First-principles data

Calculations on an In atom (bonded to 5 O; 3.50 Å from the defect) at interstitial H (charge -1; as H on metal; nearest metals In at 2.0 Å, In at 2.0 Å, Ga at 2.6 Å, Zn at 3.2 Å and In at 3.3 Å) in non-crystalline In–Ga–Zn oxide with [In]:[Ga]:[Zn] = 2:3:1 with DFT (r2SCAN) (remark: such values missed their lab check, which had only other elements; a learned potential made the glass; usually not the lowest form at this charge) yield a ¹¹⁵In nuclear quadrupole coupling constant (C_Q) of -290 MHz and a η_Q of 0.65. Calculations on an In atom (bonded to 6 O; to 5 O without the defect; 3.15 Å from the defect) at an O vacancy with one H 3.6 Å away (charge -1; as H on metal; the missing O was bonded to 3 In; the metals nearest to the vacant site are Ga at 1.7 Å, In at 1.7 Å, In at 2.3 Å, In at 3.1 Å and In at 3.1 Å) in amorphous In-Ga-Zn oxide (In:Ga:Zn = 3:1:1) with DFT (r2SCAN) (remark: such values missed their lab check, which had only other elements; a learned potential made the glass; it may ionize in a larger cell; metals trap two of the electrons, and in HSE06 such forms are almost never as stable as charge +1) yield a ¹¹⁵In nuclear quadrupole coupling constant (C_Q) of 298 MHz and a η_Q of 0.23. With HSE06 on r2SCAN geometries, we obtain for an In atom (bonded to 6 O at 2.12 to 2.26 Å) in a-In-Zn-O (cation ratio In:Zn = 2:1) (quenched sample no. 3, free of defects) (remark: such values missed their lab check, which had only other elements; a learned potential made the glass) a ¹¹⁵In nuclear quadrupole coupling constant (C_Q) of -56 MHz. Calculations on an In atom (bonded to 6 O; 2.67 Å from the defect) at an O vacancy holding two H (charge +2; as one H on metal and a hydroxyl; the missing O was bonded to 3 In; nearest metals In at 2.0 Å, In at 2.3 Å, In at 2.7 Å, Zn at 2.8 Å and In at 3.5 Å) in a-In-Zn-O (cation ratio In:Zn = 5:1) with HSE06 on r2SCAN geometries (remark: such values missed their lab check, which had only other elements; a learned potential made the glass) yield a ¹¹⁵In nuclear quadrupole coupling constant (C_Q) of -289 MHz. Calculations on an In atom (bonded to 6 O; 3.51 Å from the defect) at interstitial H (charge -1; as a hydroxyl; nearest metals In at 2.5 Å, In at 2.5 Å, In at 2.6 Å, In at 2.8 Å and In at 3.2 Å) in a-In-Ga-O (cation ratio In:Ga = 3:1) with DFT (r2SCAN) (remark: such values missed their lab check, which had only other elements; a learned potential made the glass; metals trap two of the electrons, and in HSE06 such forms are almost never as stable as charge +1; includes a lasting rearrangement of the glass; the sign means little, as η is near 1) yield a ¹¹⁵In nuclear quadrupole coupling constant (C_Q) of 152 MHz and a η_Q of 0.99. With HSE06 on r2SCAN geometries, we obtain for an In atom (bonded to 5 O; 3.65 Å from the defect) at an O vacancy (charge 0; the missing O was bonded to 2 In and 1 Ga; nearest metals In at 1.7 Å, Ga at 1.9 Å, In at 2.4 Å, In at 3.4 Å and In at 3.4 Å) in a-In-Ga-O (cation ratio In:Ga = 2:1) (remark: such values missed their lab check, which had only other elements; a learned potential made the glass; it may ionize in a larger cell) a ¹¹⁵In nuclear quadrupole coupling constant (C_Q) of -178 MHz. With LAK on r2SCAN geometries, we obtain for an In atom (bonded to 5 O; 3.66 Å from the defect) at interstitial H (charge -1; as a hydroxyl; nearest metals Ga at 2.6 Å, In at 2.7 Å, In at 2.8 Å, In at 3.0 Å and In at 3.4 Å) in non-crystalline In–Ga–Zn oxide with [In]:[Ga]:[Zn] = 3:2:1 (remark: such values missed their lab check, which had only other elements; a learned potential made the glass; it may ionize in a larger cell; metals trap two of the electrons, and in HSE06 such forms are almost never as stable as charge +1) a ¹¹⁵In nuclear quadrupole coupling constant (C_Q) of -293 MHz. Calculations on an In atom (bonded to 5 O; to 6 O without the defect; 3.50 Å from the defect) at interstitial H (charge -1; as a hydroxyl; nearest metals In at 2.7 Å, Zn at 2.7 Å, Ga at 2.8 Å, Zn at 2.8 Å and Zn at 3.3 Å) in non-crystalline In–Ga–Zn oxide with [In]:[Ga]:[Zn] = 5:1:6 with HSE06 on r2SCAN geometries (remark: such values missed their lab check, which had only other elements; a learned potential made the glass; it may ionize in a larger cell; metals trap two of the electrons, and in HSE06 such forms are almost never as stable as charge +1) yield a ¹¹⁵In nuclear quadrupole coupling constant (C_Q) of -307 MHz. Calculations on an In atom (bonded to 5 O; 3.11 Å from the defect) at an O vacancy holding one H (charge +1; as H on metal; the missing O was bonded to 3 In and 1 Ga; nearest metals In at 2.5 Å, In at 2.5 Å, In at 2.7 Å, Ga at 2.7 Å and In at 3.0 Å) in a-In-Ga-O (cation ratio In:Ga = 1:1) with DFT (r2SCAN) (remark: such values missed their lab check, which had only other elements; a learned potential made the glass; includes a lasting rearrangement of the glass; the sign means little, as η is near 1) yield a ¹¹⁵In nuclear quadrupole coupling constant (C_Q) of 159 MHz and a η_Q of 0.90. With HSE06 on r2SCAN geometries, we obtain for an In atom (bonded to 6 O; 2.77 Å from the defect) at an O vacancy (charge 0; the missing O was bonded to 2 In and 2 Ga; nearest metals Ga at 1.0 Å, Ga at 2.2 Å, In at 2.2 Å, In at 2.8 Å and Ga at 3.2 Å) in amorphous In-Ga oxide (In:Ga = 1:5) (remark: such values missed their lab check, which had only other elements; a learned potential made the glass) a ¹¹⁵In nuclear quadrupole coupling constant (C_Q) of -208 MHz. With HSE06 on r2SCAN geometries, we obtain for an In atom (bonded to 6 O; to 7 O without the defect; 2.32 Å from the defect) at an O vacancy (charge +2; the missing O was bonded to 4 In; nearest metals In at 2.1 Å, In at 2.3 Å, In at 2.6 Å, In at 2.7 Å and In at 3.3 Å) in In₂O₃ (amorphous) (remark: such values missed their lab check, which had only other elements; a learned potential made the glass) a ¹¹⁵In nuclear quadrupole coupling constant (C_Q) of 129 MHz. Calculations on an In atom (neighbours O at 2.03, 2.05, 2.11 and 2.12 Å; nearest metal Zn at 3.15 Å; 2.53 Å from the defect) at interstitial H (charge +1; as a hydroxyl; nearest metals In at 2.5 Å, In at 2.7 Å, In at 2.8 Å, Zn at 2.9 Å and Zn at 3.1 Å) in non-crystalline In–Ga–Zn oxide with [In]:[Ga]:[Zn] = 2:1:3 with LAK on r2SCAN geometries (remark: such values missed their lab check, which had only other elements; a learned potential made the glass) yield a ¹¹⁵In nuclear quadrupole coupling constant (C_Q) of -158 MHz and a η_Q of 0.64. With DFT (r2SCAN), we obtain for an In atom (bonded to 6 O; 3.43 Å from the defect) at interstitial H (charge +1; as a hydroxyl; nearest metals In at 2.6 Å, Zn at 2.6 Å, In at 2.6 Å, In at 2.7 Å and In at 3.2 Å) in amorphous In-Zn oxide (In:Zn = 1:1) (remark: such values missed their lab check, which had only other elements; a learned potential made the glass) a ¹¹⁵In nuclear quadrupole coupling constant (C_Q) of 139 MHz and a η_Q of 0.61. Calculations on an In atom (bonded to 5 O at 2.05 to 2.22 Å) in a-In-Ga-O (cation ratio In:Ga = 1:2) (quenched sample no. 4, free of defects) with HSE06 on r2SCAN geometries (remark: such values missed their lab check, which had only other elements; a learned potential made the glass) yield a ¹¹⁵In nuclear quadrupole coupling constant (C_Q) of -206 MHz. With LAK on r2SCAN geometries, we obtain for an In atom (bonded to 6 O; to 7 O without the defect; 2.58 Å from the defect) at an O vacancy holding one H (charge +1; as H on metal; the missing O was bonded to 3 In and 1 Zn; nearest metals In at 2.2 Å, In at 2.3 Å, Zn at 2.5 Å, In at 2.6 Å and Ga at 3.3 Å) in non-crystalline In–Ga–Zn oxide with [In]:[Ga]:[Zn] = 4:1:1 (remark: such values missed their lab check, which had only other elements; a learned potential made the glass; the sign means little, as η is near 1) a ¹¹⁵In nuclear quadrupole coupling constant (C_Q) of -211 MHz.